Calculated properties

## rhombohedral LuFrSe₂ (R3̄m, #166), biaxial ε∥ = -0.8%, (101̄0) plane
SCAN+rVV10 results
strain energy: 1.264 meV per atom
average of the two in-plane principal stresses (tension taken as positive): -0.701 GPa

## monoclinic CaGe₄O₉ (C2, #5), biaxial ε∥ = -1%, (010) plane
rigid-ion Morse (force field) results
strain energy: 1.781 meV per atom
average of the two in-plane principal stresses (tension taken as positive): -2.197 GPa

## monoclinic Zn₂Si₂PAs₃ (C2, #5), biaxial ε∥ = +1%, (001) plane
DFT (r2SCAN) results
strain energy: 2.058 meV per atom
average of the two in-plane principal stresses (tension taken as positive): 1.566 GPa

## tetragonal AlZnBO₄ (I4̄, #82), biaxial ε∥ = -0.8%, (001) plane
DFT (LDA) results
strain energy: 0.719 meV per atom
average of the two in-plane principal stresses (tension taken as positive): -1.462 GPa

## rhombohedral TiSrF₆ (R3̄m, #166), biaxial ε∥ = -0.75%, (0001) plane
DFT (PBEsol) results
strain energy: 0.611 meV per atom
average of the two in-plane principal stresses (tension taken as positive): -1.047 GPa

## tetragonal AlGa₂BN₄ (P4̄2m, #111), biaxial ε∥ = +0.75%, (001) plane
MS2 results
strain energy: 1.118 meV per atom
average of the two in-plane principal stresses (tension taken as positive): 2.564 GPa

## tetragonal Au₃Ni (P4/mmm, #123), biaxial ε∥ = -4.5%, (001) plane
DFT (r2SCAN) results
remark: doubtful
strain energy: 13.57 meV per atom

## 3R-MoS2 (R3m), -2% uniaxial strain along [1-100]
r2SCAN+D3(BJ) results
strain energy: 4.997 meV per atom
axial stress under uniaxial loading (tensile positive): -4.520 GPa

## monoclinic Cd₃LiRbO₄ (Cm, #8), under uniaxial strain of +1% in the [010] direction, other dimensions fixed
DFT (PBEsol) results
strain energy: 0.515 meV per atom
axial stress under uniaxial loading (tensile positive): 1.073 GPa

## orthorhombic ZnNa₂SiS₂Se₂ (Fmm2, #42), biaxial ε∥ = +2.4%, (010) plane
SCAN+rVV10 results
strain energy: 8.119 meV per atom
average of the two in-plane principal stresses (tension taken as positive): 2.246 GPa

## 3C-AlN, uniaxially strained by -3% along [110]
optB88-vdW results
strain energy: 10.27 meV per atom
axial stress under uniaxial loading (tensile positive): -10.60 GPa

## monoclinic Y₂TeSeF₂ (C2/m, #12), biaxial ε∥ = -0.5%, (010) plane
DFT (LDA) results
strain energy: 0.533 meV per atom
average of the two in-plane principal stresses (tension taken as positive): -0.803 GPa